La₂Pt₃Zn₄In (P4̄m2, tetragonal) by DFT-r2SCAN => width of hyperbolic range 0.00 eV, mean interband ε2 from 800 to 2500 nm 38
MoNi2Au (P4/mmm) by DFT-r2SCAN => width of hyperbolic range 0.00 eV, mean interband ε2 from 800 to 2500 nm 46